DFT results

## GaPtZn (#131)
r²SCAN results
nearest neighbours (Pt–Ga): 2.56 Å
nearest neighbours (Pt–Zn): 2.56 Å

## Sr3Mn2O5Cl2 (I4/mmm)
r2SCAN+U results
nearest neighbours (Mn–O): 1.92 Å
nearest neighbours (Sr–O): 2.53 Å
nearest neighbours (Mn–Cl): 2.93 Å

## CuF5Ga (#71)
r2SCAN+U results
nearest neighbours (Cu–F): 1.84 Å
nearest neighbours (Ga–F): 1.85 Å

## CrIr3 (Pmmn)
r²SCAN results
nearest neighbours (Cr–Ir): 2.66 Å
nearest neighbours (Ir–Ir): 2.66 Å

## Hf2CrCo3 (R-3m)
r²SCAN results
nearest neighbours (Co–Co): 2.47 Å
nearest neighbours (Cr–Co): 2.47 Å
nearest neighbours (Hf–Cr): 2.89 Å

## Ir2PdRh3 (#123)
r²SCAN results
nearest neighbours (Rh–Ir): 2.65 Å
nearest neighbours (Pd–Pd): 2.71 Å
nearest neighbours (Rh–Rh): 2.71 Å

## Co4Hf3Si4 (#71)
r²SCAN results
nearest neighbours (Co–Si): 2.31 Å
nearest neighbours (Hf–Si): 2.71 Å

## Ca3RhSr (#221)
r²SCAN results
nearest neighbours (Ca–Rh): 2.82 Å
nearest neighbours (Sr–Ca): 3.99 Å

## CsAs2Te4 (P1)
r2SCAN+rVV10 results
nearest neighbours (As–Te): 2.56 Å
nearest neighbours (Cs–As): 3.71 Å
nearest neighbours (Cs–Te): 3.75 Å

## Pm3OSF5 (Pm)
r²SCAN results
nearest neighbours (Pm–O): 2.31 Å
nearest neighbours (Pm–F): 2.34 Å
nearest neighbours (Pm–S): 2.93 Å

## Ba7Rh3 (#186)
r²SCAN results
nearest neighbours (Ba–Rh): 3.00 Å

## AgCu2Sc2 (#127)
r²SCAN results
nearest neighbours (Cu–Cu): 2.50 Å
nearest neighbours (Sc–Cu): 2.67 Å
nearest neighbours (Cu–Ag): 2.83 Å